Simulation summary

Crystal	Symmetry	System	Functional	Remark	net spin moment [Bohr magnetons per atom]
Na3CrO4	I-42m	-	r2SCAN	-	0.12
Sc3RuCo2Sn3	P-62m	(10-10) surface, 6.4 Å film	HSE06	-	0.05
orthorhombic PdNi₂ (100) surface	No. 71	5.2 Å thick film	PBEsol	-	0.59
cubic Ba₂UMnS₆	No. 225	-	HSE06	-	0.50
ZrTiSn	-	(001)-oriented slab, about 8 Å thick, orientation given in the ordered crystal's axes, with gallium in place of the outermost tin	MS-B86bl	-	0.35
VCoPtPd	I-4m2	(100) surface, 3.7 Å film	PBEsol+SOC	doubtful: the run may have ended in a false, metastable or unconverged electronic or spin state	0.00
fergusonite SmNbO₄ (110) surface	-	9.7 Å thick film	PBEsol	-	0.83
rhombohedral MnCo₃ (0001) surface	No. 166	3.9 Å thick film	LDA	-	2.05